r2SCAN run on cobalt disilicide (space group No. 225), one extra B atom, having taken the site of one Co, which it pushed off (remark: probably only metastable against splitting into two defects) finished: distance from the B defect atom to the nearest Co site of the perfect lattice = 0.00 Å